First-principles data

* TmCrO₄ (space group I4₁22, No. 98): r2SCAN+U and HSE06 maximum polar-mode LO frequency ωLO 952 cm-1